Calculated properties

We ran PBE on LaNdCuO4 (I4mm) (under uniaxial strain of -2.4% in the [110] direction, other dimensions fixed) and found that its magnetic moment is 0.40 μB per atom.
When KFeV2O7 (P2/c) is calculated with r2SCAN, the magnetic moment is 0.00 μB per atom.
When Na3PdMnO4 (Cmcm) is calculated with r2SCAN, the magnetic moment is 0.00 μB per atom.
When MnCoC2O6 (R-3) (biaxially strained by -1.5% in the (0001) plane) is calculated with PBE, the magnetic moment is 0.20 μB per atom.
We ran PBE on Y5Co15C4 (P4/mmm) and found that its magnetic moment is 0.15 μB per atom.
We ran PBE on rhombohedral bismuth ferrite (remark: not the ground state) and found that its magnetic moment is 0.78 μB per atom. In the lab, BiFeO3 (perovskite) shows a saturation moment per atom of 0.01 μB (in a saturating field, 5 K, weak ferromagnetism of canted antiferromagnet, epitaxial film, SQUID magnetometry).
When NbCr3C4 (C2/m) (ferromagnetic order) is calculated with r2SCAN, the magnetic moment is 0.71 μB per atom.
When ThDy (Pm-3m) is calculated with LDA+SOC (remark: not the ground state), the magnetic moment is 2.20 μB per atom.
When hcp cobalt (+3.6% biaxial strain in (0001), no Poisson relaxation) is calculated with PBEsol, the magnetic moment is 1.62 μB per atom. When unstrained Co (P63/mmc) is measured, the saturation moment per atom is 1.7 μB (0 K).
We ran PBEsol on Fe3In2 (R-3m) (+1% biaxial strain in (0001), no Poisson relaxation) and found that its magnetic moment is 1.19 μB per atom.
We ran PBEsol on NaY2FeO6 (R-3) and found that its magnetic moment is 0.30 μB per atom.
When Ag2TlCrF6 (P4/mnc) is calculated with r2SCAN, the magnetic moment is 0.30 μB per atom.